First-principles data

tetragonal FeIr$_{3}$ [P4/mmm]
functional: DFT-HSE06
mean atomic volume: 14 Å^3/atom

trigonal AsB$_{3}$PSb [P3m1]
functional: PET-OMAD-S (machine-learned potential)
mean atomic volume: 14 Å^3/atom